According to r2SCAN, a neutral Al vacancy defect (next to 8 Al, 2 Ti and 2 W) in Ti-W-Al compound TiWAl6 in C2/m (24-atom cell, from the pure elements) has a formation enthalpy of 1.81 eV.
According to MACE-MPA-0 (machine-learned potential), a neutral Tl vacancy (7-fold site) in Tl3Cl2I in P-6m2 (24-atom cell, from the pure elements) has a formation enthalpy of 1.58 eV.
At the PET-OMat-S (machine-learned potential) level, a neutral Ge vacancy defect (next to 2 Ge and 2 Si) in SiGe in I-4m2 (under -0.8% of biaxial strain in the (001) plane, 30-atom cell, Ge-rich) shows a formation enthalpy of 2.46 eV.
According to r2SCAN, a neutral As vacancy defect (site 4 of 5) in In4Al2As5Sb in Cm (36-atom cell, from the pure elements) (remark: doubtful) has a formation enthalpy of 2.96 eV.
At the r2SCAN+D3(BJ)-ATM level, neutral Sc on the Mg site in B2 MgSc in Pm-3m (32-atom cell, Mg-rich) shows a formation enthalpy of 0.66 eV.
According to vdW-DF2, a neutral Pt vacancy defect in rhenium ruthenium platinum silicide (Re2RuPtSi2) in Pmn21 (24-atom cell, from the pure elements) (remark: doubtful: it includes the strain energy of another functional's geometry) has a formation enthalpy of -0.66 eV.
According to PBEsol, the neutral N interstitial in fcc Ti (27-atom cell, from the pure elements) has a formation enthalpy of -4.27 eV.
At the PET-OMat-S (machine-learned potential) level, a neutral H interstitial in In2NAs in R3m (under -2% of biaxial strain in the (0001) plane (on the ordered crystal's own axes), 28-atom cell, from the pure elements) shows a formation enthalpy of -0.21 eV.